Computed values

- trigonal Zn2SeTe (P3m1): PBE+D3(BJ) hole effective mass (harmonic mean over directions) 0.196 m_e